Calculated properties

* Al$_2$Pd [I4/mmm, no. 139]: r²SCAN real relative permittivity (n² − k²) at 633 nm -1.3, imaginary dielectric function ε$_2$(633 nm) 17
* LaO$_9$V$_3$ [P2$_1$/m, no. 11]: GW (G₀W₀@r2SCAN) calculated electronic band gap 4.68 eV
* Li$_4$O$_8$Pb$_3$ [R$\bar{3}$m, no. 166]: r2SCAN with spin–orbit coupling magnitude of the valence-band spin splitting 0.00 meV, coefficient α of the SOC-induced valence-band spin splitting 0.00 eV Å, conduction-band spin splitting 0.00 meV, spin-splitting coefficient α for conduction electrons 0.00 eV Å
* BPdPt$_2$ [Imma, no. 74]: r²SCAN shortest Pd–B distance 2.04 Å, shortest Pt–B distance 2.13 Å
* CuGaIr$_2$ [Fm$\bar{3}$m, no. 225]: r²SCAN real relative permittivity (n² − k²) at 633 nm 0.74, imaginary dielectric function ε$_2$(633 nm) 14
* Cu$_2$Pt$_2$Ta [C2/m, no. 12]: r²SCAN (remark: metallic, and in good metals electrons carry most of the heat) bulk-to-shear modulus ratio 2.88, longitudinal acoustic velocity 4.55 km s⁻¹, transverse wave speed c$_T$ 2.22 km s⁻¹, average elastic wave velocity v$_m$ 2.49 km s⁻¹, Debye characteristic temperature 306 K, minimal lattice thermal conductivity (k$_{min}$) 0.85 W m-1 K-1
* TiNbMoAl [P4mm]: r²SCAN shear modulus μ 76.9 GPa, E-modulus 199 GPa, Poisson's ratio σ 0.29, mass density 6.67 g/cm³, B 161 GPa, elastic anisotropy (universal index) 0.07; vs measured: TiNbMoAl (bcc, Im-3m): density = 6.5 g/cm³
* Nb3AuN [Cmcm]: r²SCAN density of electronic states at ε$_F$ 0.61 per eV per atom
* Al$_3$As$_5$Ba$_3$ [R$\bar{3}$c, no. 167]: r2SCAN+rVV10 average QTAIM atomic volume of Ba 29.2 Å^3, average QTAIM atomic volume of Al 7.6 Å^3, average QTAIM atomic volume of As 41.5 Å^3
* Ba$_2$Bi$_3$MgPd$_4$ [P$\bar{4}$m2, no. 115]: r2SCAN+rVV10 wavelength of the reflectance dip 480 nm, reflectance at the dip 33 %
* Al$_4$Sr$_3$ [Immm, no. 71]: r²SCAN incompressibility 34 GPa
* CaLa3Ga4 [P4/mmm]: r²SCAN shortest Ca–Ga distance 3.22 Å, shortest La–Ga distance 3.22 Å
* Ag$_2$GeMnTe$_4$ [Pmn2$_1$, no. 31]: r2SCAN+rVV10 m*$_h$,a 0.28 m_0, hole effective mass along [001] 1.8 m_0, hole effective mass along the b axis 2.3 m_0
* NaAsP2O8 [C2/m]: r2SCAN shifted to the HSE06 gap static index of refraction (electronic only) 1.66, electronic dielectric constant 2.77, real part of the complex refractive index at 589 nm 1.68, double refraction at long wavelengths 0.062, birefringence Δn at 589 nm 0.070, constringence 52
* Sb4O5F2 [P21]: r2SCAN+rVV10 atomic volume 17.6 Å3/atom
* In$_2$Se$_4$Zn [P$\bar{4}$2m, no. 111]: HSE calculated minimum direct band gap 1.86 eV, calculated band gap with SOC 1.72 eV, calculated E$_g$^dir (with SOC) 1.72 eV; vs measured: In2Se4Zn (defect chalcopyrite, I-4): band gap = 1.82 eV (photoelectric); In2Se4Zn (phase not stated): smallest direct gap = 2.0 eV
* Ba$_9$O$_{24}$Si$_6$Y$_2$ [R$\bar{3}$, no. 148]: r2SCAN with spin–orbit coupling magnitude of the valence-band spin splitting 0.00 meV, coefficient α of the SOC-induced valence-band spin splitting 0.00 eV Å, conduction-band spin splitting 0.00 meV, spin-splitting coefficient α for conduction electrons 0.00 eV Å
* CoHf$_2$Zn [P4/mmm, no. 123]: r²SCAN unscreened free-carrier plasma energy ħω_p 3.12 eV, lowest volume plasmon energy E$_p$ 16.08 eV, total solar absorptance of an opaque surface 48 %, luminous transmittance of a 10 nm thick film 24 %, mean imaginary part of the interband dielectric function from 800 to 2500 nm 20
* Al$_2$YZn [Cmcm, no. 63]: r²SCAN wavelength of the reflectance dip 550 nm, reflectance at the dip 52 %
* SrAl2SnS6 [C2/c]: r2SCAN+rVV10 elastic stiffness C11 101 GPa, elastic stiffness C12 33.6 GPa, elastic stiffness C13 41.4 GPa, elastic stiffness C22 85.0 GPa, elastic stiffness C23 36.9 GPa, elastic stiffness C33 102 GPa
* AlF$_4$Li [P2$_1$/c, no. 14]: HSE calculated electronic band gap 10.20 eV
* BiSbS3 [Pnma]: r2SCAN+rVV10 shifted to the HSE06 gap calculated E$_{onset}$ − E$_g$ 0.20 eV, lowest photon energy with direct absorption coefficient α$_{dir}$ ≥ 10 μm⁻¹ 2.43 eV, α at 589 nm (direct transitions only) 1.3 per μm, limiting efficiency of a 0.5-micrometre-thick solar cell based on the direct absorption spectrum 19.9 %
* LaMgRbS$_3$ [Cmcm, no. 63]: r2SCAN+rVV10 CBM effective mass 0.87 m_0
* Li6Nb2O7 [P-1]: r²SCAN mean Bader charge on lithium atoms 0.90 e, mean Bader charge on niobium atoms 2.35 e, mean Bader charge on oxygen atoms -1.44 e